Relaxed structures from a DFT study of As on Ge's site next to P on Ge's site in Ge (Fd-3m); at the measured lattice

They can include metastable forms, forms that only their symmetry keeps from distorting, and reference structures, such as a clean host or a free molecule. Many lattices were held, and may come from another functional. Learned potentials proposed many of the starting structures, and made any amorphous part.

A supercell with the defect (1 As, 62 Ge and 1 P atoms), relaxed in r2SCAN:
64
Lattice="-11.3141 0.0001 0 -0.0001 11.3155 0 0 0 -11.3156" pbc="T T T"
Ge -10.601 0.619 -10.602
Ge -4.943 0.681 -10.618
Ge -7.77 3.538 -10.622
Ge -2.087 3.5 -10.601
Ge -10.596 6.34 -10.595
Ge -4.938 6.365 -10.619
Ge -7.747 9.166 -10.581
Ge -2.032 9.223 -10.636
Ge -6.353 2.129 -9.209
Ge -0.679 2.076 -9.193
Ge -9.176 4.929 -9.188
Ge -3.53 4.932 -9.21
Ge -6.328 7.759 -9.173
Ge -0.676 7.787 -9.201
Ge -9.177 10.572 -9.184
Ge -3.5 10.597 -9.217
Ge -7.813 0.724 -7.801
Ge -2.135 0.709 -7.775
Ge -10.608 3.531 -7.781
Ge -4.95 3.535 -7.778
Ge -7.776 6.358 -7.772
Ge -2.135 6.398 -7.812
Ge -10.594 9.18 -7.754
Ge -4.938 9.204 -7.78
Ge -3.533 2.134 -6.357
Ge -6.372 4.942 -6.357
Ge -0.71 4.996 -6.41
Ge -6.393 10.632 -6.417
Ge -0.718 10.601 -6.37
Ge -9.219 2.121 -6.34
Ge -9.175 7.773 -6.342
Ge -3.53 7.796 -6.346
Ge -4.981 0.7 -4.989
Ge -2.096 3.583 -4.996
Ge -4.951 6.364 -4.951
Ge -7.769 9.208 -4.951
Ge -10.631 0.668 -4.921
Ge -7.78 3.519 -4.934
Ge -10.608 6.365 -4.946
Ge -2.087 9.187 -4.914
Ge -0.736 2.142 -3.555
Ge -3.577 10.616 -3.573
Ge -6.346 2.115 -3.53
Ge -9.219 4.925 -3.535
Ge -3.535 4.945 -3.549
Ge -6.353 7.795 -3.543
Ge -0.679 7.779 -3.49
Ge -9.202 10.585 -3.509
P -2.738 1.282 -2.695
Ge -7.787 0.712 -2.127
Ge -10.63 3.506 -2.082
Ge -4.981 3.574 -2.116
Ge -7.813 6.386 -2.139
Ge -2.136 6.361 -2.124
Ge -4.941 9.202 -2.095
Ge -10.599 9.186 -2.035
As -0.776 10.738 -0.839
Ge -9.202 2.095 -0.683
Ge -3.577 2.16 -0.713
Ge -6.392 5.002 -0.731
Ge -0.718 4.955 -0.7
Ge -9.176 7.769 -0.671
Ge -3.499 7.803 -0.694
Ge -6.383 10.606 -0.705

A supercell with the defect (1 As, 62 Ge and 1 P atoms), relaxed in HSE06:
64
Lattice="-11.3141 0.0001 0 -0.0001 11.3155 0 0 0 -11.3156" pbc="T T T"
Ge -10.607 0.621 -10.613
Ge -4.941 0.682 -10.612
Ge -7.772 3.535 -10.615
Ge -2.088 3.503 -10.602
Ge -10.598 6.343 -10.596
Ge -4.939 6.365 -10.615
Ge -7.75 9.172 -10.586
Ge -2.033 9.222 -10.636
Ge -6.355 2.124 -9.202
Ge -0.68 2.077 -9.197
Ge -9.179 4.933 -9.188
Ge -3.531 4.933 -9.208
Ge -6.332 7.764 -9.178
Ge -0.68 7.785 -9.199
Ge -9.184 10.574 -9.19
Ge -3.498 10.597 -9.213
Ge -7.815 0.717 -7.798
Ge -2.13 0.708 -7.774
Ge -10.609 3.531 -7.781
Ge -4.948 3.531 -7.776
Ge -7.776 6.36 -7.774
Ge -2.133 6.393 -7.807
Ge -10.598 9.18 -7.757
Ge -4.939 9.2 -7.78
Ge -3.529 2.131 -6.356
Ge -6.366 4.946 -6.361
Ge -0.711 4.991 -6.406
Ge -6.393 10.625 -6.413
Ge -0.712 10.603 -6.368
Ge -9.215 2.123 -6.343
Ge -9.178 7.773 -6.346
Ge -3.531 7.794 -6.347
Ge -4.979 0.698 -4.988
Ge -2.093 3.575 -4.989
Ge -10.625 0.67 -4.92
Ge -7.778 3.524 -4.938
Ge -10.609 6.366 -4.945
Ge -4.948 6.362 -4.946
Ge -7.771 9.201 -4.948
Ge -2.089 9.188 -4.917
Ge -3.572 10.614 -3.569
Ge -6.343 2.12 -3.535
Ge -0.731 2.131 -3.545
Ge -9.215 4.928 -3.537
Ge -3.53 4.943 -3.545
Ge -6.355 7.788 -3.538
Ge -0.68 7.783 -3.492
Ge -9.197 10.589 -3.509
P -2.779 1.323 -2.736
Ge -7.778 0.713 -2.127
Ge -10.624 3.505 -2.084
Ge -4.978 3.573 -2.113
Ge -7.815 6.383 -2.131
Ge -2.13 6.36 -2.122
Ge -4.94 9.197 -2.096
Ge -10.605 9.197 -2.037
As -0.785 10.737 -0.838
Ge -9.196 2.094 -0.686
Ge -3.572 2.156 -0.712
Ge -6.392 4.998 -0.724
Ge -0.713 4.953 -0.702
Ge -9.183 7.775 -0.672
Ge -3.498 7.799 -0.695
Ge -6.375 10.607 -0.706

A supercell with the defect (1 As, 62 Ge and 1 P atoms), relaxed in PBEsol:
64
Lattice="-11.3141 0.0001 0 -0.0001 11.3155 0 0 0 -11.3156" pbc="T T T"
Ge -2.029 9.24 -10.652
Ge -10.613 0.619 -10.618
Ge -4.949 0.681 -10.609
Ge -7.766 3.539 -10.614
Ge -2.078 3.501 -10.591
Ge -10.602 6.343 -10.6
Ge -4.939 6.362 -10.616
Ge -7.743 9.168 -10.582
Ge -6.355 2.128 -9.198
Ge -0.672 2.072 -9.188
Ge -9.181 4.935 -9.192
Ge -3.531 4.93 -9.206
Ge -6.325 7.759 -9.174
Ge -0.68 7.795 -9.209
Ge -9.186 10.572 -9.196
Ge -3.5 10.595 -9.217
Ge -7.824 0.719 -7.801
Ge -2.139 0.71 -7.775
Ge -10.605 3.533 -7.778
Ge -4.948 3.532 -7.771
Ge -7.781 6.362 -7.777
Ge -2.136 6.4 -7.815
Ge -10.6 9.184 -7.757
Ge -4.938 9.201 -7.777
Ge -6.372 4.947 -6.363
Ge -0.713 4.994 -6.409
Ge -6.393 10.631 -6.419
Ge -0.72 10.604 -6.371
Ge -9.215 2.125 -6.337
Ge -3.528 2.134 -6.348
Ge -9.179 7.777 -6.346
Ge -3.531 7.792 -6.344
Ge -4.973 0.694 -4.984
Ge -2.083 3.568 -4.981
Ge -7.765 9.2 -4.952
Ge -10.622 0.661 -4.923
Ge -7.769 3.519 -4.933
Ge -10.606 6.362 -4.948
Ge -4.949 6.357 -4.948
Ge -2.079 9.176 -4.915
Ge -3.569 10.598 -3.569
Ge -6.335 2.113 -3.528
Ge -0.717 2.118 -3.532
Ge -9.216 4.923 -3.539
Ge -3.529 4.937 -3.548
Ge -6.355 7.783 -3.542
Ge -0.671 7.774 -3.486
Ge -9.194 10.581 -3.513
P -2.785 1.322 -2.735
Ge -7.787 0.715 -2.129
Ge -10.621 3.508 -2.075
Ge -4.972 3.568 -2.11
Ge -7.824 6.386 -2.134
Ge -2.139 6.361 -2.124
Ge -4.947 9.193 -2.095
Ge -10.612 9.202 -2.035
As -0.81 10.783 -0.884
Ge -9.194 2.098 -0.677
Ge -3.569 2.155 -0.696
Ge -6.392 5.004 -0.731
Ge -0.72 4.956 -0.704
Ge -9.184 7.781 -0.67
Ge -3.499 7.803 -0.692
Ge -6.383 10.609 -0.709

A supercell with the defect (1 As, 62 Ge and 1 P atoms), relaxed in RPBE:
64
Lattice="-11.3141 0.0001 0 -0.0001 11.3155 0 0 0 -11.3156" pbc="T T T"
Ge -2.02 9.249 -10.662
Ge -10.619 0.613 -10.627
Ge -4.947 0.676 -10.607
Ge -7.761 3.539 -10.615
Ge -2.074 3.497 -10.591
Ge -10.601 6.341 -10.598
Ge -4.937 6.361 -10.618
Ge -7.739 9.166 -10.581
Ge -6.352 2.126 -9.197
Ge -0.668 2.068 -9.188
Ge -9.179 4.931 -9.19
Ge -3.532 4.925 -9.209
Ge -6.322 7.757 -9.172
Ge -0.679 7.798 -9.212
Ge -9.19 10.567 -9.199
Ge -3.497 10.591 -9.217
Ge -7.833 0.725 -7.808
Ge -2.14 0.712 -7.774
Ge -10.606 3.534 -7.777
Ge -4.946 3.531 -7.767
Ge -7.78 6.362 -7.777
Ge -2.143 6.407 -7.822
Ge -10.6 9.182 -7.754
Ge -4.937 9.203 -7.776
Ge -6.373 4.947 -6.362
Ge -0.715 5.003 -6.418
Ge -6.401 10.633 -6.427
Ge -0.721 10.604 -6.371
Ge -9.22 2.125 -6.332
Ge -3.526 2.134 -6.342
Ge -9.177 7.775 -6.343
Ge -3.532 7.795 -6.339
Ge -4.975 0.686 -4.987
Ge -2.069 3.571 -4.983
Ge -7.761 9.201 -4.952
Ge -10.621 0.656 -4.92
Ge -7.768 3.517 -4.932
Ge -10.607 6.362 -4.948
Ge -4.947 6.353 -4.946
Ge -2.074 9.177 -4.911
Ge -3.565 10.595 -3.563
Ge -6.331 2.113 -3.528
Ge -0.717 2.11 -3.524
Ge -9.22 4.917 -3.539
Ge -3.527 4.93 -3.548
Ge -6.351 7.783 -3.54
Ge -0.668 7.774 -3.482
Ge -9.192 10.576 -3.51
P -2.798 1.334 -2.748
Ge -7.785 0.717 -2.131
Ge -10.62 3.504 -2.069
Ge -4.973 3.571 -2.102
Ge -7.833 6.392 -2.14
Ge -2.14 6.361 -2.126
Ge -4.945 9.192 -2.09
Ge -10.618 9.211 -2.029
As -0.828 10.802 -0.903
Ge -9.192 2.095 -0.673
Ge -3.564 2.149 -0.693
Ge -6.4 5.011 -0.733
Ge -0.721 4.957 -0.704
Ge -9.189 7.785 -0.665
Ge -3.495 7.803 -0.688
Ge -6.383 10.609 -0.709
